Relaxed structures from a DFT study of the reaction PH3(g) → PH2* + H* (dissociative adsorption; PH2 goes to the Al adatom and H to the N rest atom) at an adatom and the nearest rest atom (bare Al and bare N) on clean AlN(000-1)-2×2 with Al adatoms

They can include metastable forms and reference structures, such as a clean host or a free molecule. Learned potentials proposed many of the starting structures, and made any amorphous part.

A slab (Al51H21N51P), relaxed in r2SCAN+rVV10 with the first 45 atoms held:
124
Lattice="10.7519 0 0 -5.3759 9.3114 0 0 0 27.5" pbc="T T F"
H 0.842 0.057 6
H 2.317 0.795 6
H 7.594 2.252 6
H 6.218 3.161 6
H 7.692 3.899 6
H 2.218 5.356 6
H 0.842 6.265 6
H 2.317 7.003 6
H -3.158 8.459 6
N 1.792 0 6.337
N 7.168 3.104 6.337
N 1.792 6.208 6.337
H 7.168 0 6.707
H -0.896 1.552 6.707
H 4.48 1.552 6.707
H 1.792 3.104 6.707
H -0.896 4.656 6.707
H 4.48 4.656 6.707
H -3.584 6.208 6.707
H -0.896 7.76 6.707
H 4.48 7.76 6.707
Al 1.792 0 8.287
Al 7.168 0 8.287
Al -0.896 1.552 8.287
Al 4.48 1.552 8.287
Al 1.792 3.104 8.287
Al 7.168 3.104 8.287
Al -0.896 4.656 8.287
Al 4.48 4.656 8.287
Al -3.584 6.208 8.287
Al 1.792 6.208 8.287
Al -0.896 7.76 8.287
Al 4.48 7.76 8.287
N 3.584 0 8.875
N 8.96 0 8.875
N 0.896 1.552 8.875
N 6.272 1.552 8.875
N -1.792 3.104 8.875
N 3.584 3.104 8.875
N 0.896 4.656 8.875
N 6.272 4.656 8.875
N -1.792 6.208 8.875
N 3.584 6.208 8.875
N -4.48 7.76 8.875
N 0.896 7.76 8.875
Al 8.96 0 10.757
Al 0.897 1.55 10.752
Al 6.275 1.553 10.765
Al 3.582 3.105 10.754
Al 8.959 3.103 10.766
Al 0.898 4.656 10.767
Al 6.273 4.654 10.751
Al -1.792 6.208 10.757
Al 3.582 6.206 10.766
Al -4.478 7.762 10.767
Al 0.897 7.758 10.751
Al -1.796 9.309 10.763
N 4.478 1.551 11.348
N 1.787 0.011 11.389
N -0.882 1.553 11.381
N 1.786 3.092 11.386
N 7.162 3.115 11.382
N -0.895 4.655 11.356
N 4.491 4.655 11.382
N 1.786 6.217 11.384
N 7.161 6.198 11.381
N -0.885 7.762 11.382
N 4.481 7.757 11.356
N 1.785 9.3 11.379
Al 4.479 1.552 13.212
Al -0.897 4.652 13.228
Al 4.479 7.763 13.228
Al 1.784 0.017 13.277
Al -0.881 1.552 13.268
Al 1.784 3.086 13.274
Al 7.162 3.12 13.267
Al 4.496 4.654 13.268
Al 1.784 6.219 13.269
Al 7.159 6.195 13.267
Al -0.88 7.76 13.267
Al 1.786 9.295 13.264
N 3.586 0.002 13.827
N 8.958 0.005 13.817
N 6.269 1.552 13.799
N 3.586 3.101 13.828
N 8.959 3.098 13.817
N 0.902 4.653 13.819
N -1.794 6.213 13.817
N 3.582 6.202 13.818
N -4.474 7.761 13.819
N 0.893 1.552 14.032
N 6.27 4.659 14.015
N 0.894 7.756 14.013
Al 6.19 1.553 15.646
Al 3.647 0.101 15.682
Al 3.647 3.002 15.683
Al -1.749 3.183 15.68
Al 0.78 4.651 15.673
Al -1.734 6.105 15.671
Al 3.642 6.309 15.672
Al 6.155 7.763 15.673
Al 3.626 9.233 15.681
Al 0.876 1.552 16.023
Al 6.282 4.645 15.998
Al 0.906 7.769 15.993
N -0.9 4.646 16.245
N 4.475 7.769 16.246
N 4.507 1.55 16.283
N 7.222 0.107 16.406
N 7.226 2.996 16.408
N 1.858 3.206 16.436
N 4.36 4.654 16.434
N 1.853 6.101 16.425
N -3.523 6.314 16.425
N -1.016 7.761 16.435
N -3.518 9.208 16.436
N 9.718 1.552 16.459
Al 2.686 4.661 17.236
Al -2.69 7.754 17.236
Al 8.046 1.555 17.317
H 5.334 1.452 18.312
P 6.497 1.371 19.165
H 6.325 0.15 19.845
H 6.227 2.286 20.206

A slab (Al51H21N51P), relaxed in r2SCAN+rVV10 with the first 45 atoms held:
124
Lattice="10.7519 0 0 -5.3759 9.3114 0 0 0 27.5" pbc="T T F"
H 0.842 0.057 6
H 2.317 0.795 6
H 7.594 2.252 6
H 6.218 3.161 6
H 7.692 3.899 6
H 2.218 5.356 6
H 0.842 6.265 6
H 2.317 7.003 6
H -3.158 8.459 6
N 1.792 0 6.337
N 7.168 3.104 6.337
N 1.792 6.208 6.337
H 7.168 0 6.707
H -0.896 1.552 6.707
H 4.48 1.552 6.707
H 1.792 3.104 6.707
H -0.896 4.656 6.707
H 4.48 4.656 6.707
H -3.584 6.208 6.707
H -0.896 7.76 6.707
H 4.48 7.76 6.707
Al 1.792 0 8.287
Al 7.168 0 8.287
Al -0.896 1.552 8.287
Al 4.48 1.552 8.287
Al 1.792 3.104 8.287
Al 7.168 3.104 8.287
Al -0.896 4.656 8.287
Al 4.48 4.656 8.287
Al -3.584 6.208 8.287
Al 1.792 6.208 8.287
Al -0.896 7.76 8.287
Al 4.48 7.76 8.287
N 3.584 0 8.875
N 8.96 0 8.875
N 0.896 1.552 8.875
N 6.272 1.552 8.875
N -1.792 3.104 8.875
N 3.584 3.104 8.875
N 0.896 4.656 8.875
N 6.272 4.656 8.875
N -1.792 6.208 8.875
N 3.584 6.208 8.875
N -4.48 7.76 8.875
N 0.896 7.76 8.875
Al 8.96 0.001 10.757
Al 0.897 1.551 10.751
Al 6.275 1.554 10.764
Al 3.584 3.106 10.755
Al 8.957 3.103 10.767
Al 0.898 4.657 10.766
Al 6.273 4.654 10.752
Al -1.793 6.208 10.757
Al 3.582 6.206 10.766
Al -4.478 7.76 10.766
Al 0.897 7.758 10.751
Al -1.795 9.309 10.765
N 4.482 1.552 11.35
N 1.785 0.011 11.383
N -0.883 1.553 11.381
N 1.787 3.093 11.383
N 7.161 3.114 11.388
N -0.895 4.654 11.356
N 4.493 4.655 11.385
N 1.787 6.217 11.383
N 7.16 6.196 11.38
N -0.883 7.76 11.379
N 4.48 7.758 11.356
N 1.784 9.302 11.381
Al 4.48 1.552 13.216
Al -0.898 4.658 13.227
Al 4.483 7.758 13.227
Al 1.781 0.013 13.268
Al -0.88 1.553 13.267
Al 1.785 3.089 13.269
Al 7.158 3.119 13.276
Al 4.498 4.653 13.273
Al 1.786 6.22 13.268
Al 7.16 6.195 13.267
Al -0.88 7.758 13.265
Al 1.784 9.298 13.265
N 3.584 0.001 13.803
N 8.957 0.004 13.817
N 6.271 1.551 13.825
N 3.585 3.102 13.827
N 8.956 3.1 13.819
N 0.901 4.655 13.818
N -1.796 6.212 13.816
N 3.583 6.201 13.819
N -4.475 7.758 13.816
N 0.894 1.554 14.018
N 6.273 4.658 14.03
N 0.9 7.76 14.011
Al 3.624 0.076 15.654
Al 6.153 1.548 15.679
Al 3.641 2.998 15.683
Al -1.736 3.206 15.673
Al 0.778 4.656 15.672
Al -1.745 6.13 15.678
Al 3.645 6.306 15.673
Al 6.179 7.762 15.678
Al 3.644 9.211 15.671
Al 0.901 1.538 16.002
Al 6.28 4.671 16.02
Al 0.884 7.757 15.988
N -0.902 4.665 16.247
N 4.489 7.759 16.245
N 4.471 1.531 16.278
N 7.226 0.104 16.434
N 9.733 1.552 16.426
N 7.225 2.996 16.434
N 1.852 3.208 16.433
N 4.357 4.651 16.435
N 1.852 6.103 16.426
N -1.015 7.765 16.407
N -3.521 9.205 16.416
N -3.517 6.324 16.453
Al 8.068 1.551 17.235
Al 2.684 4.66 17.236
Al -2.69 7.77 17.31
H 4.303 0.584 18.503
P -1.57 8.761 19.21
H -0.396 8.116 19.638
H 3.355 0.004 20.431

A slab (Al51H21N51P), relaxed in r2SCAN+rVV10 with the first 45 atoms held:
124
Lattice="10.7519 0 0 -5.3759 9.3114 0 0 0 27.5" pbc="T T F"
H 0.842 0.057 6
H 2.317 0.795 6
H 7.594 2.252 6
H 6.218 3.161 6
H 7.692 3.899 6
H 2.218 5.356 6
H 0.842 6.265 6
H 2.317 7.003 6
H -3.158 8.459 6
N 1.792 0 6.337
N 7.168 3.104 6.337
N 1.792 6.208 6.337
H 7.168 0 6.707
H -0.896 1.552 6.707
H 4.48 1.552 6.707
H 1.792 3.104 6.707
H -0.896 4.656 6.707
H 4.48 4.656 6.707
H -3.584 6.208 6.707
H -0.896 7.76 6.707
H 4.48 7.76 6.707
Al 1.792 0 8.287
Al 7.168 0 8.287
Al -0.896 1.552 8.287
Al 4.48 1.552 8.287
Al 1.792 3.104 8.287
Al 7.168 3.104 8.287
Al -0.896 4.656 8.287
Al 4.48 4.656 8.287
Al -3.584 6.208 8.287
Al 1.792 6.208 8.287
Al -0.896 7.76 8.287
Al 4.48 7.76 8.287
N 3.584 0 8.875
N 8.96 0 8.875
N 0.896 1.552 8.875
N 6.272 1.552 8.875
N -1.792 3.104 8.875
N 3.584 3.104 8.875
N 0.896 4.656 8.875
N 6.272 4.656 8.875
N -1.792 6.208 8.875
N 3.584 6.208 8.875
N -4.48 7.76 8.875
N 0.896 7.76 8.875
Al 8.959 0 10.757
Al 0.897 1.55 10.751
Al 6.276 1.552 10.764
Al 3.583 3.106 10.756
Al 8.957 3.103 10.766
Al 0.898 4.658 10.766
Al 6.273 4.654 10.751
Al -1.792 6.209 10.758
Al 3.581 6.207 10.766
Al -4.478 7.761 10.766
Al 0.897 7.758 10.752
Al -1.794 9.308 10.764
N 4.482 1.549 11.349
N 1.788 0.01 11.385
N -0.884 1.552 11.38
N 1.784 3.093 11.379
N 7.161 3.112 11.386
N -0.896 4.655 11.356
N 4.493 4.657 11.379
N 1.785 6.219 11.384
N 7.161 6.197 11.381
N -0.883 7.761 11.385
N 4.481 7.759 11.356
N 1.784 9.301 11.386
Al 4.48 1.552 13.214
Al -0.892 4.656 13.228
Al 4.478 7.757 13.228
Al 1.785 0.014 13.27
Al -0.881 1.55 13.266
Al 1.782 3.091 13.265
Al 7.159 3.117 13.272
Al 4.497 4.658 13.265
Al 1.785 6.22 13.271
Al 7.162 6.193 13.267
Al -0.877 7.761 13.273
Al 1.781 9.296 13.274
N 3.585 0.002 13.827
N 8.955 0.004 13.817
N 6.269 1.552 13.828
N 3.586 3.102 13.8
N 8.957 3.099 13.818
N 0.902 4.656 13.818
N -1.793 6.213 13.818
N 3.581 6.204 13.817
N -4.474 7.76 13.818
N 0.894 1.548 14.013
N 6.275 4.656 14.016
N 0.897 7.757 14.031
Al 3.628 3.033 15.649
Al 3.641 0.105 15.681
Al 6.152 1.555 15.684
Al -1.732 3.205 15.672
Al 0.807 4.653 15.681
Al -1.73 6.109 15.672
Al 3.633 6.285 15.679
Al 6.155 7.758 15.672
Al 3.639 9.209 15.671
Al 0.9 1.565 15.992
Al 6.258 4.659 15.999
Al 0.906 7.743 16.021
N -0.885 4.656 16.246
N 4.474 7.752 16.245
N 4.466 1.573 16.282
N 7.225 0.108 16.435
N 9.735 1.551 16.425
N 7.228 2.999 16.434
N 1.858 3.205 16.407
N 4.358 4.653 16.411
N -3.522 6.313 16.425
N -1.017 7.764 16.435
N -3.523 9.208 16.435
N 1.861 6.089 16.456
Al 8.07 1.552 17.235
Al -2.691 7.754 17.236
Al 2.699 4.646 17.315
H 3.908 2.241 18.39
P 3.218 3.212 19.19
H 2.19 2.461 19.79
H 4.072 3.408 20.298
